Calculated properties

Zn2SSe (space group R3m), (11-20) surface, 4.0 Å film by PET-MAD-S 1.6 (machine-learned potential) → surface energy γ 0.39 J m-2
BiInSe3, sheet, under -0.8% of biaxial strain in its plane by WC (remark: doubtful) → ionization potential (IP) 6.09 eV
La3O14YZr4 (space group R-3m, no. 166) by SevenNet-0+D3(BJ) (machine-learned potential) → bulk modulus K 162 GPa
thallous oxide (Tl2O) (space group R-3m, no. 166), sheet, 2-layer by LDA (VWN) → conduction-band effective mass 0.12 m_0